Simulation summary

| Compound | Symmetry | Theory | Theoretical min. direct gap [eV] | Theoretical fundamental gap including spin–orbit effects [eV] | Theoretical direct gap Eg,dir with spin-orbit coupling included [eV] |
|---|---|---|---|---|---|
| TlSrTeI | R3m, No. 160 | hybrid DFT (HSE06) | 2.95 | 2.61 | 2.63 |